Calculated properties

a freestanding (101)-oriented tetragonal ZrO2 (P42/nmc) thin film with a thickness of 2 cation layers (Miller indices referred to a 3.6 × 3.6 × 5.2 Å cell, 4 H2O adsorbed per 45 Å² surface cell on each side) was studied in HSE06 on r²SCAN+rVV10 geometries (remark: the same calculation in r2SCAN+rVV10 missed its lab check), where its E_surf (mean of both faces, relative to the crystal and free H2O at 0 K) equals -0.21 J m⁻² and its mean H2O uptake energy per molecule, relative to the adsorbate-free film (negative if downhill) equals -0.936 eV.
a substrate-free HfO2 film with a thickness of 6 cation layers, cut parallel to the (100) plane of the polar Pca21 crystal (bulk polarization along c, pristine surfaces) was studied in LDA on r²SCAN+rVV10 geometries (remark: not checked against measurements), where its E_surf (mean of both faces) equals 1.91 J m⁻², its energy difference E − E_m (m: bulk monoclinic P21/c phase) equals 551.1 meV per cation, its energy of the uncleaved crystal above the bulk monoclinic phase (space group P21/c) equals 48.6 meV per cation and its vacuum-level difference ΔE_vac between the two sides (absolute value) equals 0.00 eV.
a freestanding (101)-oriented tetragonal Hf0.5Zr0.5O2 (P42/nmc) thin film with a thickness of 5 cation layers (3 H2O adsorbed on each side of the slab per 45 Å² cell, Hf and Zr on alternating planes, indexed to a 3.6 × 3.6 × 5.2 Å bulk cell) was studied in LDA on r²SCAN+rVV10 geometries (remark: the same calculation in r2SCAN+rVV10 missed its lab check; it may have no barrier to the lower form; only metastable), where its E_surf (mean of both faces, relative to the crystal and free H2O at 0 K) equals -0.20 J m⁻² and its mean H2O uptake energy per molecule, relative to the adsorbate-free film (negative if downhill) equals -1.541 eV.